monoclinic ordered Ba0.5Sr1.5NpN3 (C2/m) / r2SCAN shifted to the HSE06 gap / optical absorption edge at 10 μm⁻¹ (direct transitions only): 2.34 eV
C8H6AgNO2 (P21/c) / r2SCAN+rVV10 shifted to the HSE06 gap / optical absorption edge at 10 μm⁻¹ (direct transitions only): 4.25 eV
monoclinic Mo2OCl8 (C2/m) / r2SCAN+U+rVV10 shifted to the HSE06 gap / optical absorption edge at 10 μm⁻¹ (direct transitions only): 1.48 eV / direct contribution to the absorption coefficient at 589 nm: 15 per μm
monoclinic NpO3F2 (C2/m) / r2SCAN+rVV10 shifted to the HSE06 gap / optical absorption edge at 10 μm⁻¹ (direct transitions only): 2.75 eV
monoclinic CoH2Br2 (C2/m) / r2SCAN+U+rVV10 shifted to the HSE06 gap / optical absorption edge at 10 μm⁻¹ (direct transitions only): 4.63 eV
tetragonal LaFeAsO (La-1111) (P4/nmm) / r2SCAN shifted to the HSE06 gap / optical absorption edge at 10 μm⁻¹ (direct transitions only): 2.06 eV / direct contribution to the absorption coefficient at 589 nm: 14 per μm / ideal solar cell efficiency for a 0.5 μm thick absorber with direct absorption only: 33.1 %
orthorhombic UAuKTe3 (Cmcm) / r2SCAN+rVV10 shifted to the HSE06 gap / optical absorption edge at 10 μm⁻¹ (direct transitions only): 2.14 eV
CH7CuN9 (C2/c) / r2SCAN+rVV10 shifted to the HSE06 gap / optical absorption edge at 10 μm⁻¹ (direct transitions only): 6.04 eV